Computed values

When the Nb-O pair (Nb_Hf–O_i) in m-HfO2 (charge -2, spin 1/2, about C1 symmetry, nucleus: O with 1 Nb at 2.03 Å, 3 Hf at 2.11 to 2.82 Å and 1 O at 2.31 Å, 2.03 Å from the atom with the most spin) is calculated with PBEsol on HSE06 geometries, the ¹⁷O isotropic hyperfine coupling constant is 1.02 MHz, the axial component of the ¹⁷O hyperfine tensor, (A∥ − A_iso)/2 is -4.05 MHz, the quadrupolar coupling constant χ of oxygen-17 is -1.91 MHz and the ∫(ρ↑ − ρ↓) dV over the atom's Voronoi cell is 0.027 electrons.